When N(SiH3)3/bare AlN(10-10) (coverage 1.08 per nm², reacted: split into Si3NH7 (on N) and 2 × H (on Al), 2 Si-H bonds opened) is calculated with rev-vdW-DF2//r2SCAN+rVV10 (remark: not checked against measurements; other products may be lower), the adsorption energy of the reacted state relative to the gas-phase molecule (negative if exothermic) is -4.92 eV.

We ran ωB97M-V//r2SCAN+rVV10 on clean beta-phase Si3N4(0001) substrate after BF3 adsorption (coverage 0.67 per nm², reacted: split into BF2 (on N and Si) and F (on Si), 1 B-F bond opened) (remark: not checked against measurements; the surface is metastable, as it has a lower form; other products may be lower) and found that its adsorption energy of the reacted state relative to the gas-phase molecule (negative if exothermic) is -4.38 eV.

We ran RPBE-D3//r2SCAN+rVV10 on InMe3 adsorbed on GaAs(100)-(2×2), ending in As-S pairs (coverage 0.78 per nm², reacted: split into InC2H6 (on As and S) and CH3 (on As), 1 In-C bond opened) (remark: not checked against measurements; other products may be lower) and found that its adsorption energy of the reacted state relative to the gas-phase molecule (negative if exothermic) is -1.61 eV.

When HBr adsorbed on amorphous Ta2O5 with 4.7 OH per nm² (coverage 0.79 per nm², reacted: split into Br (on Ta) and H (on O), 1 Br-H bond opened) is calculated with rev-vdW-DF2//r2SCAN+rVV10 (remark: not checked against measurements; one small patch, and a learned potential made the glass; the surface is metastable, as it has a lower form; other products may be lower), the adsorption energy of the reacted state relative to the gas-phase molecule (negative if exothermic) is -1.31 eV.

We ran HSE06-D3//r2SCAN+rVV10 on MoCl5 adsorbed on bare Si0.5Ge0.5(100), with buckled dimers (p(2×2)) (coverage 0.82 per nm², reacted: split into MoCl3 (on Ge and Si) and 2 × Cl (on Si), 2 Mo-Cl bonds opened) (remark: the same calculation in r2SCAN+rVV10 missed its lab check; one random arrangement of the alloy; other products may be lower) and found that its adsorption energy of the reacted state relative to the gas-phase molecule (negative if exothermic) is -4.87 eV.

We ran r2SCAN+rVV10 on NF3 adsorbed on fluorinated bixbyite Y2O3(111), with 3.1 bridging F per nm² (coverage 0.52 per nm², reacted: split into NO (with O from the surface, on O and Y) and 3 × F (on Y), 3 F-N bonds opened) (remark: not checked against measurements; other products may be lower) and found that its adsorption energy of the reacted state relative to the gas-phase molecule (negative if exothermic) is -7.04 eV.

We ran ωB97M-V//r2SCAN+rVV10 on SiH2Cl2 adsorbed on the hydroxylated (1-102) surface of α-Al2O3 carrying 4.1 terminal and 4.1 bridging OH per nm² (coverage 0.82 per nm², reacted: split into SiH2Cl (on O) and Cl (on Al), 1 Si-Cl bond opened) (remark: not checked against measurements; other products may be lower) and found that its adsorption energy of the reacted state relative to the gas-phase molecule (negative if exothermic) is -1.84 eV.

When ClF3 on hydroxylated β-Ga2O3(010) carrying 5.8 on-top and 5.8 bridging OH groups per square nanometre (coverage 0.73 per nm², reacted: split into F2Cl (on O) and F (on Ga), 1 Cl-F bond opened) is calculated with r2SCAN+rVV10 (remark: not checked against measurements; other products may be lower), the adsorption energy of the reacted state relative to the gas-phase molecule (negative if exothermic) is -2.56 eV.

When Si2Cl6 on the bare GaN(10-10) surface (coverage 1.01 per nm², reacted: split into Si2Cl4 (on Ga and N) and 2 × Cl (on Ga), 2 Si-Cl bonds opened) is calculated with RPBE-D3//r2SCAN+rVV10 (remark: not checked against measurements; other products may be lower), the adsorption energy of the reacted state relative to the gas-phase molecule (negative if exothermic) is -4.52 eV.

We ran vdW-DF2 on dimethylaminosilane on a bare TiC(100) slab (coverage 0.82 per nm², reacted: split into SiC2H8N (on C and Ti) and H (on C), 1 Si-H bond opened) (remark: the same calculation in r2SCAN+rVV10 missed its lab check; other products may be lower) and found that its adsorption energy of the reacted state relative to the gas-phase molecule (negative if exothermic) is -1.68 eV.

We ran HSE06-D3//r2SCAN+rVV10 on hexafluorobutadiene adsorbed on bare MgO(100) (coverage 0.71 per nm², reacted: split into C4F5 (on Mg and O) and F (on Mg), 1 C-F bond opened) (remark: not checked against measurements; other products may be lower) and found that its adsorption energy of the reacted state relative to the gas-phase molecule (negative if exothermic) is -2.85 eV.